Simulation summary

Task: estimate the SevenNet-l3i5 (machine-learned potential) result for rutile vanadium(IV) oxide(0 0 1) surface (5.6 Å slab).
Answer: surface formation energy 1.07 J m-2

Task: estimate the SevenNet-l3i5 (machine-learned potential) result for orthorhombic HfO4Sn(0 1 0) surface (space group Cmmm) (3.4 Å slab).
Answer: surface formation energy 1.79 J m-2